First-principles data

| crystal | symmetry | case | functional | remark | result |
|---|---|---|---|---|---|
| WSi2 | - | (110) slab, around 11 angstroms thick, outermost tungsten swapped out for molybdenum | GGA-PBEsol | - | nearest-neighbor distance averaged over all atoms 2.538 Å; thickness t measured between outermost atomic centres 9.072 Å; substituent–host NN distance in the slab 2.496 Å |
| tetragonal CsO2 (001) surface | - | film 14.3 angstroms in thickness | GGA-PBEsol | - | nearest-neighbor distance averaged over all atoms 1.845 Å; extent of the slab's atomic coordinates along the surface normal 11.93 Å; shortest interatomic distance 1.340 Å |
| FeSb2 (010) surface | Pnnm, orthorhombic | film 16.1 angstroms in thickness | GGA-PBEsol | doubtful | nearest-neighbor distance averaged over all atoms 2.502 Å; extent of the slab's atomic coordinates along the surface normal 14.83 Å; shortest interatomic distance 2.426 Å |
| alpha-quartz SiO2 (0001) surface | P3221, trigonal | film 10.9 angstroms in thickness | GGA-PBEsol | - | nearest-neighbor distance averaged over all atoms 1.597 Å; extent of the slab's atomic coordinates along the surface normal 9.989 Å; shortest interatomic distance 1.519 Å |